formation of WH(CH₃)(CO)₅ from W(CO)₅ and CH₄ by gas-phase oxidative addition | ωB97X-D3(BJ) | entropy of activation at 298 K with respect to the free reactants (singlet channel, 1 bar standard state) -119.5 J/(mol K) | ΔZPE‡ (singlet, relative to separated reactants) -5.5 kJ mol⁻¹
InGaZnO₄ (amorphous, low density, 5.53 g/cm³), O atom (bonded to 1 Ga and 3 Zn at 1.93 to 2.01 Å), pristine structure from quench run 5 | r2SCAN with semicore states (remark: such values missed their lab check; a learned potential made the glass) | NQCC C_Q for ¹⁷O 2.22 MHz
In-Ga-Zn oxide (amorphous, 2:1:3 metal atomic ratio), O atom (neighbours In at 2.13 Å (which has 5 O), In at 2.16 Å (6 O), In at 2.20 Å (4 O), In at 2.32 Å (5 O); 3.13 Å from the defect) at an O vacancy (charge +1; the missing O was bonded to 3 In and 1 Zn; nearest metals Zn at 1.9 Å, In at 2.1 Å, In at 2.6 Å, In at 2.6 Å and In at 3.2 Å) | r²SCAN (remark: a learned potential made the glass; it may ionize in a larger cell; this form is never the stable one in HSE06) | s-like net spin within the atom's PAW radius 0.007 electrons | p contribution to the atom's net spin in its projector augmented-wave (PAW) sphere 0.049 electrons
densified amorphous SiO2, one HF molecule, at one cell's bottleneck, in a ring of 6 Si and 6 O atoms, centred 1.8 Å from the nearest atom of the undisturbed glass, closest contact H to O 1.38 Å, at the transition state | r2SCAN+rVV10 (remark: the glass is a bond-switching model) | atoms-in-molecules (AIM) net molecular charge -0.07 e | bond length r of the molecule 0.976 Å | maximum atomic displacement of the glass 0.53 Å | host strain energy 0.74 eV
AlMe2Cl adsorbed on amorphous Si3N4 with 4.3 F and 4.3 NH per nm², molecular adsorption, coverage 0.86 nm⁻² | RPA@PBEsol//r2SCAN+rVV10 (remark: not checked against measurements; one small patch, and a learned potential made the glass; counts from the monomer, though the vapour can be largely dimers; the surface is metastable, as it has a lower form) | E_slab+ads − E_slab − E_ads,free -1.12 eV
In₂O₃ in the amorphous state, O atom (bonded to 3 In; 3.41 Å from the defect) at an O vacancy holding one H (charge +1; as H on metal; the missing O was bonded to 4 In; nearest metals In at 2.0 Å, In at 2.1 Å, In at 2.4 Å, In at 2.4 Å and In at 3.7 Å) | r²SCAN (remark: such values missed their lab check; a learned potential made the glass) | NQCC C_Q for ¹⁷O 3.67 MHz | quadrupolar asymmetry parameter ηQ 0.49
In-Ga-Zn oxide (amorphous, 3:1:2 metal atomic ratio), O atom (bonded to 2 In, 1 Ga and 1 Zn at 2.04 to 2.25 Å), pristine structure from quench run 7 | r²SCAN (remark: such values missed their lab check; a learned potential made the glass) | NQCC C_Q for ¹⁷O 4.28 MHz | quadrupolar asymmetry parameter ηQ 0.69
SiClI(a) → SiI(a) + Cl(a) on the Si-terminated (110) face of Mo₃Si | optB88-vdW//rev-vdW-DF2 (remark: not checked against measurements) | reaction energy for separately adsorbed reactants and products 0.17 eV
gaseous SnMe3I⁻, doublet, anion of: iodotrimethyltin | ωB97X-D3(BJ) | highest Hirshfeld spin population among the methyl ligands 0.16 | Hirshfeld spin population ρ_spin(I) 0.23
gas-phase dissociation dmae → (CH3)2NCH2CH2 + O, parent molecule: 2-dimethylaminoethoxyl radical | CCSD(T)//ωB97X-D3(BJ) (remark: not checked against measurements) | bond dissociation energy at 0 K 3.90 eV
gas-phase reaction Al(CH3CH(CH2)CH3)2(EtCp) → AlH(CH3CH(CH2)CH3)(EtCp) + CH3C(CH2)CH3 | rev-vdW-DF2//PBE0-D3(BJ) (remark: the same calculation in ωB97M-V missed its lab check) | ΔHr(T = 298 K) 89.9 kJ mol⁻¹
aqueous cleavage of the Si-Ge bond of Si(OSiH3)3-GeH3 (a cluster model of SiGe under its native oxide) by HF, with 3 extra explicit water molecules and 1 M etchant, via an associative route | LC-ωPBE-D3(BJ)/SMD//B3LYP-D4 (remark: this method missed its lab check) | reactant-complex free energy at 25 °C, referenced to the free reactants 36.6 kJ mol⁻¹ | relative Gibbs energy of TS1 (Si-F bond forming and H transfer, 25 °C, separated reactants taken as zero) 62.6 kJ mol⁻¹ | Gibbs free energy of the first intermediate (adduct) relative to the separated reactants at 25 °C 55.7 kJ mol⁻¹ | ΔG‡(TS2) with respect to the separated reactants for Si–Ge bond scission at 25 °C 94.7 kJ mol⁻¹ | ΔG(separated reactants → product complex) at 25 °C -70.1 kJ mol⁻¹
fifth transition state in the aqueous cleavage of the Si-N bond of Si(NH2)F2-NHSiH3 (a cluster model of silicon nitride) by water, 3 further explicit waters, in pure water, associative path; at this point: 2 H transfers | B3LYP-D4/C-PCM | silicon–nitrogen separation along the bond to the leaving group 1.876 Å | unsigned wavenumber of the imaginary mode 1184 cm-1
non-crystalline TiO₂ with 4.1 surface OH groups per square nanometer, reaction [C4H9S]* + Ru(tmm)(CO)3 → [C4H9S]Ru(tmm)(CO)2* + CO (Ru(tmm)(CO)3 = tricarbonyl(trimethylenemethane)ruthenium) at a full inhibitor layer of butanethiol (bound by BuSH + OH* → C4H9S* + H2O; 2.7 per nm²), 1.46 nm² supercell, gas pressure 10 Pa | transition-state theory on HSE06-D3(BJ)//r2SCAN+rVV10 (remark: not checked against measurements; from a constrained structure, not a true saddle; one patch of a glass that a learned potential made; with estimated vibrations) | Arrhenius activation energy for reaction from the adsorbed state (250 °C) 1.49 eV | log10 of the surface reaction rate constant relative to the adsorbed state, k in s⁻¹, T = 250 °C -1.6 | log10(k_rev/s⁻¹) at 250 °C 9.3 | log10 of the probability of reaction per gas-surface collision at 250 °C -12.3
tetragonal (P42/nmc) Hf0.5Zr0.5O2 with Ca on 6.25% of the cation sites and compensating vacancies on 3.12% of the O sites, clamped to the polar phase's (001) plane at -2% biaxial strain, in its own lowest orientation, one quasi-random Hf15Zr15Ca2O62 cell | r²SCAN (remark: not checked against measurements; the tetragonal cell is distorted, and is tetragonal only on average) | mean high-frequency relative permittivity 4.77
Ir₄Si₅ in P2₁/m, geometry optimized at the r²SCAN level, axis convention b < a < c | r2SCAN+SOC | vF (Fermi-surface average) 7.05 ×10⁵ m/s
gas-phase ion-pair formation e⁻ + HNMe2 → NHMe⁺ (rearranged) + CH3⁻ + e⁻, parent molecule: dimethylamine | B2GP-PLYP-D3(BJ)//ωB97X-D3(BJ) (remark: not checked against measurements) | 0 K thermochemical limit for the reaction 9.34 eV
gaseous Co(C8H5F3NO)3 (C8H5F3NO has SMILES [O-]C(=Cc1ccccn1)C(F)(F)F), from the crystal with space group P21/c, 4 formula units per primitive cell | r2SCAN on an unrelaxed geometry taken from a crystal | energy of the S = 1 state relative to the S = 0 state 109 kJ/mol | energy of the S = 2 state relative to the S = 0 state 167 kJ/mol
α-AlF3(01-12) with one added AlF3 unit, ligand transfer F* + HCOOH → HCOO* + HF, which hands HCOO to the added Al atom (originally bonded to 5 F), 1.92 nm² cell | transition-state theory on rev-vdW-DF2//r2SCAN+rVV10 (remark: r2SCAN+rVV10 missed its lab check on barriers; a higher saddle may lie on the way; a lower path may exist; the barrier may be largely the molecule's release from another site; the products lie above the transition state) | log10 k (k in s⁻¹) at 150 °C, starting from the adsorbed state -10.0 | log10 k (k in s⁻¹) at 250 °C, starting from the adsorbed state -5.4 | log10 k (k in s⁻¹) at 350 °C, starting from the adsorbed state -2.4
a 5-layer stack of MoS2 in AbA BcB AbA BcB CaC stacking, sites lettered from the bottom, anions in capitals | r2SCAN+rVV10 (remark: not checked against measurements) | valence-band maximum (VBM) at Γ vs. vacuum above the slab -5.587 eV | share of the VBM partial charge density in layer 1 from the bottom 4 % | share of the VBM partial charge density in layer 2 from the bottom 22 % | share of the VBM partial charge density in layer 3 from the bottom 32 % | share of the VBM partial charge density in layer 4 from the bottom 32 % | share of the VBM partial charge density in layer 5 from the bottom 10 %
TiO₂ with a rutile-type crystal structure, (111) film strained 50% of the way to the lattice of SnO2, space group Cc, the ideal rutile cell's axes a ≤ b | r2SCAN+rVV10 (remark: not checked against measurements; undoped rutile TiO2 comes out much too soft) | mean Ti polar displacement along the a axis 0.041 Å | mean Ti polar displacement ⟨ub⟩ 0.041 Å | average polar displacement of Ti along c 0.048 Å
N-substituted o-HfO₂ (Pca2₁, polar) with N on 3.12% of anion sites and compensating vacancies on 1.56% of O sites, epitaxial (111) film, +2% in-plane biaxial strain, Hf₃₂O₆₁N₂ supercell, single domain, 1 = long axis, 3 = direction of P with fluorite as reference | PBEsol (remark: not checked against measurements) | elastic modulus C44 80 GPa | elastic modulus C55 68 GPa | elastic modulus C66 107 GPa
bare W(100), one impact of a neutral 25 eV He atom, incident along the normal, on a line that passes 0.19 Å from W 1.5 Å below the top and 0.21 Å from W 4.7 Å below the top, slab at 0 K, depths below the host's highest atom, negative above it | r2SCAN molecular dynamics (remark: one trajectory, not a mean) | PE gain (t = 11.1 fs) 23.41 eV | PE gain (t = 13.7 fs) 5.23 eV | PE gain (t = 17.8 fs) 1.35 eV | PE gain (t = 19.8 fs) 0.71 eV | PE gain (t = 21.8 fs) 0.45 eV | PE gain (t = 25.6 fs) 0.36 eV
F-covered Mo(110) (3.6 F atoms per nm² on the terrace), etch step *MoOF2 + *F → MoOF3(g) (the Mo is an adatom, and takes F from the terrace), surface area of 1.12 nm² per cell | r2SCAN+rVV10 | molybdenum-fluorine distance in the transition-state geometry, for the bond that forms 2.30 Å | Mo–F separation at the saddle point (shortest of 3 bonds broken in the reaction) 2.07 Å | Mo–F separation at the saddle point (longest of 3 bonds broken in the reaction) 3.67 Å | lower bound on ν‡, the imaginary frequency at the saddle point 95 cm-1
Rh atom dissolved interstitially in amorphous ZrB₂, atom relaxed after insertion at the largest voids, unweighted mean over sites | RPBE on r2SCAN geometries (remark: not checked against measurements; a learned potential made the glass) | incorporation energy with respect to bulk Rh -0.71 eV
SiH₂Br₂(ads) on the mixed Mo–Si termination of tetragonal MoSi₂(110) | optB88-vdW//rev-vdW-DF2 (remark: the same calculation in rev-vdW-DF2 missed its lab check on binding energies; a pose with a barely broken bond is lower; some starts fell apart, so it may be short-lived) | harmonic Gibbs free energy of adsorption at 10 Pa and 200 °C -0.71 eV | harmonic Gibbs free energy of adsorption at 10 Pa and 300 °C -0.45 eV | harmonic Gibbs free energy of adsorption at 10 Pa and 400 °C -0.19 eV
the reactant complex of the gas-phase ligand exchange Ru(EtCp)2 + AlCl3 → Ru(EtCp)Cl + Al(EtCp)Cl2, singlet | PW6B95-D3(BJ)//ωB97X-D3(BJ) (remark: not checked against measurements) | 298 K enthalpy referenced to the isolated reactants -76.1 kJ mol⁻¹
clean NiAl(110) slab, etch step CH3F(g) → CH3 (on 1 Al and 2 Ni) + F (on 1 Al) (CH3F breaking its C-F bond), surface area of 0.92 nm² per cell | transition-state theory on r2SCAN+rVV10 (remark: not checked against measurements) | lg(r/s⁻¹) per free surface site at 25 °C, starting from the gas at a pressure of 1 Torr -3.8 | lg(r/s⁻¹) per free surface site at 250 °C, starting from the gas at a pressure of 1 Torr -0.6 | lg(r/s⁻¹) per free surface site at 600 °C, starting from the gas at a pressure of 1 Torr 1.4 | log10 k (k in s⁻¹) at 25 °C, starting from the adsorbed state 1.9 | log10 k (k in s⁻¹) at 250 °C, starting from the adsorbed state 6.9 | log10 k (k in s⁻¹) at 600 °C, starting from the adsorbed state 9.6
Ar + Sr system (two neutral atoms in free space), most stable electronic state found within the spin-unrestricted approach | scalar-relativistic r2SCAN | net number of unpaired electrons at 0.25 Å 0.00 | net number of unpaired electrons at 0.3 Å 0.00 | net number of unpaired electrons at 0.35 Å 0.00 | net number of unpaired electrons at 0.4 Å 2 | net number of unpaired electrons at 0.45 Å 0.00 | net number of unpaired electrons at 0.5 Å 0.00
H-covered Si(110), band of the Si-H stretch of SiH bonded to Ge and two Si (2 modes per cell) at the reacting site before the step H* + H* → H2(g) (at two bonded surface atoms (Si-H and Ge-H)), 1.3 nm² cell | PBEsol (remark: not checked against measurements; rough, from few k-points) | absolute IR intensity A per cell (E ∥ surface, both directions summed) 130 km/mol
baddeleyite-type hafnium oxide, Mnᵢ migration, path: the lowest for long-range travel within one plane, charge +3 | r²SCAN (remark: a rival form or path lies close; the supercell may bias an open shell's anisotropy; not checked against measurements) | lowest eigenvalue of the saddle-point elastic dipole tensor relative to the orientation-averaged ground state (positive for lattice expansion) 7.2 eV | second-largest eigenvalue of the migration dipole tensor P_sad − ⟨Pgs⟩, ground state averaged over its orientations, positive sign for dilation 18.9 eV | max. principal value of the migration dipole tensor, transition state minus orientational average of the ground state (> 0 for expansion) 31.3 eV
zinc-blende GaAs in F-43m, O migration by the interstitial mechanism, path: the lowest for long-range travel, charge 0 | r²SCAN | migration energy 1.62 eV